Simulation summary

Task: estimate the r2SCAN result for HfTa2Rh3Zn6 in Cmm2.
Answer: density 11.41 g/cm³, mean distance to the nearest neighbour 2.618 Å, lattice constant a 4.260 Å, lattice constant b 12.84 Å, lattice constant c 6.606 Å and mean distance from Ta to its 14 nearest neighbours 2.914 Å